According to DFT (r2SCAN), Cr4Ni15Zn (space group #123) has an occupation n_3d per Cr atom of 5.1, a centroid of the occupied Cr 3d PDOS (EF = 0) of -2.47 eV, an occupation n_3d per Ni atom of 8.8, a centroid of the occupied Ni 3d PDOS (EF = 0) of -2.13 eV, an occupation n_3d per Zn atom of 10 and a centroid of the occupied Zn 3d PDOS (EF = 0) of -7.33 eV.